{"formula": "Hf(OEt)4 adsorbed on bare Co(0001)", "case": "molecularly adsorbed at 0.68 per nm²", "xc": "r²SCAN+rVV10", "shortest adsorbate–surface Hf–Co distance [Å]": 2.69, "shortest adsorbate–surface O–Co distance [Å]": 2.08, "largest-magnitude change in Hf-O bond length on adsorption (signed) [Å]": 0.204, "largest-magnitude change in C-O bond length on adsorption (signed) [Å]": 0.054, "maximum change in C–C bond length upon adsorption [Å]": -0.010}